Computed values

| Formula | System | Theory | Remark | F 1s core ionization energy (relative to the vacuum level of the surface with no adsorbate, calibrated using one experimental peak) [eV] |
|---|---|---|---|---|
| HfO2(001) (monoclinic, aminated, 3.8 bridging NH2 + 3.8 bridging OH per nm²) | F atom (bonded to 2 Hf of the surface) of reacted NF3 (split into F2N (on N) and F (on Hf)), coverage 0.95 per nm² | HSE06 ΔSCF on r²SCAN+rVV10 geometries | its lab check passed, but had no case like this; the surface is metastable, as it has a lower form; other products may be lower | 689.19 |
| α-cristobalite SiO2(101) with 4.9 F per nm² | surface F atom (bonded to Si, and to Ta of the adsorbate; 0.5 Å below the adsorbate-free surface's top heavy atom) beside intact adsorbed TaCl5, coverage 0.61 per nm² | PBEsol ΔSCF on r²SCAN+rVV10 geometries | its lab check passed, but had no case like this | 693.59 |
| hydroxylated hexagonal (wurtzite) ZnO(10-10) with terminal OH at 3.0, bridging OH at 3.0 and H2O at 3.0 per nm² | F atom (in F5W; bonded to W) of the adsorbed product of the step O-H* + WF6 → O-WF5* + HF, coverage 0.75 per nm² | PBEsol ΔSCF on r²SCAN+rVV10 geometries | its lab check passed, but had no case like this; the product may have lower forms; less sure, as electrons probably drifted into a level that the hole pulls down | 689.71 |